{"formula": "tetragonal GaAuMg₂Se₄", "sg": "I4̄2m", "xc": "PET-OMat-S+D3(BJ) (machine-learned potential)", "heat of formation [eV atom⁻¹]": -0.74}
{"formula": "triclinic IBr₃", "sg": "P1̄", "case": "at 3 GPa", "xc": "HSE06+D3", "theoretical min. direct gap [eV]": 1.878}
{"formula": "LiB", "sg": "P63/mmc", "xc": "GGA-PBEsol", "electronic density of states near the Fermi level (within about 0.2 eV) [states/eV per atom]": 0.160, "mean Fermi velocity ⟨v_F⟩ [10⁵ m/s]": 5.678}
{"formula": "Y2InAlN4", "sg": "P3m1", "xc": "DFT-LDA", "heat of formation [eV atom⁻¹]": -1.23}